crystal & space group & system & method & remark & result \\
\hline
C & Fd-3m, cubic & (O_C–Ge_C) defect complex, charge +1, spin 1/2, about Cs symmetry, nucleus: C with 4 C at 1.50 to 1.55 Å, 1.5 Å from the atom with the most spin & r2SCAN on HSE06 geometries & in a test radical the isotropic part was over 25% off the all-electron value & carbon-13 contact hyperfine coupling -24.1 MHz; b(¹³C) (where A∥ = a + 2b) -0.70 MHz \\
4H-SiC & - & Si vacancy complexed with vanadium substituting for Si, 4H polytype, charge -2, spin 1/2, on the hexagonal site of Si and the quasi-cubic site of Si, about C1 symmetry, nucleus: C with 3 Si at 1.82 to 1.83 Å, with the most spin & hybrid DFT (HSE06) & the ground state is unsure & carbon-13 contact hyperfine coupling 120 MHz; b(¹³C) (where A∥ = a + 2b) 54.5 MHz; Voronoi atomic spin population ρ 0.620 electrons; site-projected net spin of s character (PAW sphere) 0.027 electrons; p-orbital spin population in the atom's PAW sphere 0.310 electrons \\